Simulation summary

partially F-substituted Si(100)-(2×1):Cl (one Cl per dimer atom, 3.4 Cl nm⁻² exchanged for F), removal of one surface atom as SiF(g), A = 1.18 nm² per surface cell
functional: HSE06//r2SCAN+rVV10
remark: not checked against measurements; an upper bound
removal energy (at the easiest site found, with any ligands taken from the surface): 6.00 eV

diamond (C), Mg substitutional
functional: r²SCAN
remark: the spin is unsure
unpaired electrons (charge 0): 2
unpaired electrons (charge -1): 1
unpaired electrons (charge -2): 0.0
local moment on the Mg atom (charge 0, in its PAW sphere): 0.13 μB
local moment on the Mg atom (charge -1, in its PAW sphere): 0.06 μB

amorphous In-Ga mixed oxide with a molar In-to-Ga ratio of 1:1, O atom (bonded to 2 In and 1 Ga; 3.46 Å from the defect) at interstitial H (charge -1; as a hydroxyl; nearest metals Ga at 2.4 Å, In at 2.6 Å, Ga at 2.9 Å, Ga at 3.0 Å and Ga at 3.1 Å)
functional: HSE06 on r2SCAN geometries
remark: such values missed their lab check; a learned potential made the glass; metals trap two of the electrons, and in HSE06 such forms are almost never as stable as charge +1; includes a lasting rearrangement of the glass
quadrupole coupling C_Q of ¹⁷O: 2.80 MHz

NH2NH adsorbed on Ru(0001) precovered with 11.8 O per nm², 1.02 nm² cell
functional: rev-vdW-DF2
shortest bond from adsorbate N to surface Ru: 2.09 Å
N-H bond length within the adsorbate: 1.03 Å
N-N bond length within the adsorbate: 1.44 Å

beta-Ga2O3 (C2/m), Al dopant on a Ga site neighboring interstitial O, global-minimum configuration found for each charge state
functional: HSE06
remark: the supercell may bias an open shell's anisotropy; not checked against measurements
transition level above the valence band top at a hydrostatic volume change of -1.5% (+1/0): 1.453 eV
transition level above the valence band top at a hydrostatic volume change of +1.5% (+1/0): 1.494 eV
transition level above the valence band top at -2% biaxial strain in the (001) plane (+1/0): 1.455 eV
transition level above the valence band top at +2% biaxial strain in the (001) plane (+1/0): 1.368 eV
transition level above the valence band top at -1% strain under uniaxial stress along [100] (+1/0): 1.453 eV
transition level above the valence band top at +1% strain under uniaxial stress along [100] (+1/0): 1.489 eV

CF2I⁻ formation through loss of neutral CF3 in DEA to gaseous C2F5I, parent molecule: pentafluoroiodoethane
functional: B2GP-PLYP-D3(BJ)//ωB97X-D3(BJ)
remark: not checked against measurements
thermochemical threshold energy at 0 K: 1.36 eV

methylated amorphous SiO2 with 2.8 Si-CH3/nm² and 1.4 OH/nm² (model of SiOCH), reaction Ru(tmm)(CO)3 → Ru(tmm)(CO)2* + CO (Ru(tmm)(CO)3 = tricarbonyl(trimethylenemethane)ruthenium) at a full inhibitor layer of acetic acid (bound by AcOH + OH* → C2H3O2* + H2O; 0.7 per nm²), slab cell with a surface area of 1.45 nm²
functional: HSE06-D3(BJ)//r2SCAN+rVV10
remark: not checked against measurements; one patch of a glass that a learned potential made; the slab may have a lower form
reaction energy (from the separated reactants to the adsorbed products): 0.85 eV
reaction energy (from the separated reactants to the separated products): 1.02 eV

Hf0.5Zr0.5O2 (polar orthorhombic, Pca2_1) co-doped with Y on 6.25% and Gd on 6.25% of cation sites, with charge-compensating vacancies on 3.12% of the O sublattice, fully relaxed, one Hf14Zr14Y2Gd2O62 SQS, uniform shift-across (SA) switching path through Pbcm, O passing through the cation planes
functional: PBEsol
remark: not checked against measurements
switching barrier: 163.9 meV per formula unit
energy of the reversed state relative to the start, with the dopants left in place: 21.2 meV per formula unit
spontaneous polarization (half the charge switched along c): 70.1 μC/cm²